## Ru<sub>2</sub>RhPt [Pmma]
DFT-r2SCAN results
Fermi-level density of states: 1.06 per eV per atom

## Mn<sub>3</sub>Ti<sub>5</sub>O<sub>16</sub> [Cm]
r²SCAN+U results
splitting between the top valence band and the next same-spin band: 0.06 eV

## Zn<sub>4</sub>MnTe<sub>5</sub> [P3m1]
r²SCAN+rVV10 shifted to the HSE06 gap results
calculated energy difference ΔE (absorption onset minus band gap): 0.23 eV
optical absorption edge at 10 μm⁻¹ (direct transitions only): 3.14 eV
α at 589 nm (direct transitions only): 0.00 per μm
ideal solar cell efficiency for a 0.5 μm thick absorber with direct absorption only: 11.6 %

## C<sub>26</sub>H<sub>20</sub>N<sub>2</sub>O<sub>4</sub>S<sub>4</sub> [P-1]
DFT-HSE06 results
calculated energy band gap: 1.72 eV